Sc-Ir-Ga compound ScIr₂Ga₄ (#166), zinc substituting for gallium (10-fold site), 1 of 16 replaced / r2SCAN / ΔE_sub: 0.45 eV
Ca₂SCl₂ (#166), oxygen substituting for sulfur, 1 of 7 replaced / GAM (remark: doubtful: it includes the strain energy of another functional's geometry) / ΔE_sub: -0.44 eV
Nb-Au compound NbAu₂ (#191), manganese substituting for niobium, 1 of 9 replaced / HSE06 (remark: doubtful) / ΔE_sub: 0.17 eV
ordered Sn₀.₄₃₇₅Si₀.₅₆₂₅ (#25), bismuth substituting for tin (site 6 of 7), 1 of 14 replaced / vdW-DF3-opt1 (remark: doubtful: it includes the strain energy of another functional's geometry) / ΔE_sub: 0.90 eV
WAlO₄ (tungsten aluminum oxide) (#12), scandium substituting for tungsten, 1 of 6 replaced / optB88-vdW (remark: doubtful: it includes the strain energy of another functional's geometry) / ΔE_sub: -2.78 eV
Hf₂VC₃ (hafnium vanadium carbide) (#139), phosphorus substituting for carbon (next to 2 Hf and 4 V), 1 of 15 replaced / r2SCAN / ΔE_sub: -0.65 eV
Na₂KSbCl₆ (#146), cadmium substituting for sodium (site 1 of 2), 1 of 8 replaced / PBEsol / ΔE_sub: 3.45 eV
ZnIn2SiO6 (R-3), Cd substituting for Zn, 1 in 4 / PBEsol / ΔE_sub: 1.10 eV
Fr3K2AgSb2 (R-3m), Te substituting for Sb, 1 in 8 / PET-MAD-S 1.6 (machine-learned potential) / ΔE_sub: -0.84 eV
Ga₄N₃As (#8), magnesium substituting for gallium (next to 3 N), 1 of 16 replaced / OFR2 (remark: doubtful: it includes the strain energy of another functional's geometry) / ΔE_sub: -0.56 eV
δ-Al₃Pd₂, silicon substituting for palladium, 1 of 18 replaced / r2SCAN+SOC / ΔE_sub: 2.58 eV
Nb₃TiC₂Sn₂ (#156), arsenic substituting for tin (next to 6 Nb and 6 Sn), 1 of 8 replaced / HSE06 / ΔE_sub: -0.37 eV
cubic strontium titanium oxide, barium substituting for strontium, 1 of 8 replaced / r2SCAN / ΔE_sub: 0.29 eV
lanthanum metaborate (#15), indium substituting for boron (3-fold site), 1 of 12 replaced / TM (remark: doubtful: it includes the strain energy of another functional's geometry) / ΔE_sub: 4.07 eV
B2 TiRu (Pm-3m), Nb substituting for Ru, 1 in 16 / r2SCAN / ΔE_sub: 2.17 eV
Nb-Mo-Ru compound Nb₂MoRu (#225), iron substituting for molybdenum, 1 of 8 replaced / MACE-MPA-0 (machine-learned potential) / ΔE_sub: 0.47 eV